Calculations on F6MnSn2 (space group C2/c, no. 15) with r2SCAN+U yield a number of electrons in occupied 3d states per Mn atom of 5.1, an occupied Mn 3d band center relative to the valence band maximum of -1.95 eV, a number of electrons in occupied 5s states per Sn atom of 1.7, an occupied Sn 5s band center relative to the valence band maximum of -3.34 eV, a number of electrons in occupied 5p states per Sn atom of 0.9 and an occupied Sn 5p band center relative to the valence band maximum of -3.31 eV.
Calculations on PSbSe3 (space group Pnma, no. 62) with r2SCAN+rVV10 yield a number of electrons in occupied 5s states per Sb atom of 1.9, an occupied Sb 5s band center relative to the valence band maximum of -8.95 eV, a number of electrons in occupied 5p states per Sb atom of 2.6, a number of electrons in occupied 3p states per P atom of 2.8, a number of electrons in occupied 4p states per Se atom of 4.3 and an occupied Se 4p band center relative to the valence band maximum of -3.19 eV.
With r²SCAN, we obtain for In3Mg2Sr3 (space group Cmcm, no. 63) a number of electrons in occupied 5s states per In atom of 1.6, a DOS-weighted average of E − EF over occupied In 5s states of -5.26 eV, a number of electrons in occupied 5p states per In atom of 3.3 and a DOS-weighted average of E − EF over occupied In 5p states of -1.29 eV.
Calculations on AgBr8NpTl2 (space group P2/m, no. 10) with r2SCAN+U yield a number of electrons in occupied 5f states per Np atom of 3.8, a DOS-weighted average of E − EF over occupied Np 5f states of -1.74 eV, a number of electrons in occupied 4p states per Br atom of 5.3 and a DOS-weighted average of E − EF over occupied Br 4p states of -1.91 eV.